First-principles data

formula  space group  system  theory  e²qQ/h for ⁶⁹Ga [MHz]  EFG asymmetry (V_xx − V_yy)/V_zz  spin-up minus spin-down electron count in the atom's Voronoi cell [electrons]  s-projected spin magnetization within the atom's PAW sphere [electrons]  integrated p spin density inside the atomic PAW sphere [electrons]  d-orbital spin population in the atom's PAW sphere [electrons]
wurtzite gallium mononitride  P6_3mc, no. 186  F interstitial defect paired with substitutional B on the Ga site, charge 0, spin 1/2, about Cs symmetry, nucleus: Ga with 4 N at 1.92 to 1.95 Å, 1.92 Å from the atom with the most spin  HSE06  26.4  0.00  0.005  -0.002  -0.004  0.008